Ir-on-Ir(211) thermal ALD (pulse sequence: Ir(acac)3, O3, H2), doses: 10 Pa for 2 s then 100 Pa for 10 s then 100 Pa for 10 s, with 5 s purges, acac: acetylacetonate
functional: a mean-field microkinetic model on RPBE//rev-vdW-DF2 (worse than guessing on published processes)
remark: this model missed its lab check; every site acts as a step edge in the model; the model has no sink for the precursor's carbon, so any that stays limits growth; etching; that may be false, as this functional puts deposition too far uphill; etching may be this functional's error
net growth per cycle (GPC) of Ir at 100 °C: -6.6e+06 atoms/nm²
net growth per cycle (GPC) of Ir at 200 °C: -5.8e+06 atoms/nm²
net growth per cycle (GPC) of Ir at 300 °C: -5.3e+06 atoms/nm²
net growth per cycle (GPC) of Ir at 400 °C: -4.9e+06 atoms/nm²